TiMoCN (R3m, no. 160)
functional: PET-MAD-S 1.6 (machine-learned potential)
formation enthalpy: -0.89 eV atom⁻¹

HfRuV2S8 (P2/m, no. 10)
functional: MACE-MPA-0 (machine-learned potential)
formation enthalpy: -0.78 eV atom⁻¹

Au3Ag3Sn2 (Pmm2, no. 25)
functional: PET-MAD-S 1.6 (machine-learned potential)
formation enthalpy: 0.09 eV atom⁻¹

Co3PtNi8 (C2/m, no. 12)
functional: r2SCAN
remark: doubtful: it includes the strain energy of another functional's geometry
formation enthalpy: -0.01 eV atom⁻¹